1. Ti$_{2}$CN (space group #47), chemically ordered, Pmmm: GGA-PBEsol density of states within about 0.4 eV of the Fermi level 0.320 states/eV per atom